First-principles data

Q: What does r2SCAN give for Pca2₁ Hf0.5Zr0.5O2 with 6.25% Lu on cation sites, compensated by vacancies on 1.56% of O sites ((001) film at 0% biaxial strain, one quasi-random Hf15Zr15Lu2O63 cell, lowest unconstrained path found for polarization reversal in 32 formula units) (remark: not checked against measurements; the path passes a structure below both polar states)?
A: The ferroelectric switching barrier is 33.0 meV per formula unit.

Q: What does r²SCAN+rVV10 give for Pca2₁ Hf0.5Zr0.5O2 with 3.12% Sc on cation sites and 1.56% H on anion sites (stress-free, one quasi-random Zr16Hf15ScO63H cell, uniform polarization reversal with oxygen crossing the cation planes, through Pbcm) (remark: not checked against measurements)?
A: The ferroelectric switching barrier is 143.8 meV per formula unit, the energy difference between the reversed and initial states at fixed dopant positions is 0.7 meV per formula unit and the ½ΔP on switching, c-axis component is 66.8 μC cm⁻².

Task: estimate the r²SCAN+rVV10 result for polar orthorhombic (Pca21) Hf0.5Zr0.5O2 with Sn on 6.25% of the cation sites ((001) film at +2% biaxial strain, one quasi-random Hf15Zr15Sn2O64 cell, lowest unconstrained path found for polarization reversal in 32 formula units) (remark: not checked against measurements; the path passes a structure below both polar states; its saddle is one of uniform reversal).
Answer: ferroelectric switching barrier 10.8 meV per formula unit

Task: estimate the r2SCAN result for polar orthorhombic (Pca21) Hf0.5Zr0.5O2 with Sr on 3.12% of the cation sites and compensating vacancies on 1.56% of the O sites ((111) film at +1% biaxial strain, one quasi-random Zr16Hf15SrO63 cell, lowest unconstrained path found for polarization reversal in 32 formula units) (remark: not checked against measurements).
Answer: ferroelectric switching barrier 33.8 meV per formula unit

Q: What does LDA give for wurtzite AlN with Mg on 16.7% of the cation sites and Si on 16.7% of the cation sites ((0001) film at -3% biaxial strain, one quasi-random Al32Mg8Si8N48 cell, uniform polarization reversal through the layered hexagonal structure) (remark: not checked against measurements)?
A: The ferroelectric switching barrier is 633.6 meV per formula unit, the energy difference between the reversed and initial states at fixed dopant positions is 0.4 meV per formula unit and the ½ΔP on switching, c-axis component is 151.1 μC cm⁻².

Task: estimate the r2SCAN result for polar orthorhombic (Pca21) HfO2 with Ti on 6.25% of the cation sites ((001) film at 0% biaxial strain, one quasi-random Hf30Ti2O64 cell, uniform polarization reversal with oxygen crossing the cation planes, through Pbcm) (remark: not checked against measurements).
Answer: ferroelectric switching barrier 169.5 meV per formula unit, energy difference between the reversed and initial states at fixed dopant positions 0.1 meV per formula unit and ½ΔP on switching, c-axis component 70.8 μC cm⁻²

Task: estimate the HSE06 on r²SCAN+rVV10 geometries result for wurtzite GaN co-doped with Li (12.5% of cation sites) and Zr (25% of cation sites) (stress-free, one quasi-random Ga30Zr12Li6N48 cell, uniform polarization reversal through the layered hexagonal structure) (remark: not checked against measurements).
Answer: ferroelectric switching barrier 147.3 meV per formula unit

Task: estimate the HSE06 on r²SCAN+rVV10 geometries result for wurtzite ZnO with Cd on 8.33% of the cation sites ((0001) film at +3% biaxial strain, one quasi-random Zn44Cd4O48 cell, uniform polarization reversal through the layered hexagonal structure) (remark: not checked against measurements).
Answer: ferroelectric switching barrier 145.5 meV per formula unit